DFT results

With PBEsol on HSE06 geometries, we obtain for Cd_Ga–Mn_Ga in gallium(III) nitride (charge 0, spin 3/2, about Cs symmetry, nucleus: Mn with 4 N at 1.79 to 1.94 Å, part of the defect and with the most spin) (remark: transition-metal guests' couplings missed their lab check; the orbital term is left out, and may be large) an isotropic part of the manganese-55 hyperfine interaction of -81.8 MHz and an axial hyperfine constant b(⁵⁵Mn) (A∥ = A_iso + 2b) of -41.5 MHz.